First-principles data

Calculations on MoCo3Si5 (P3m1) with RPA@r²SCAN yield an enthalpy of formation of -0.26 eV atom⁻¹.
With MACE-MPA-0 (machine-learned potential), we obtain for Ca₄P₂BrCl (I-4, no. 82) an enthalpy of formation of -1.42 eV atom⁻¹.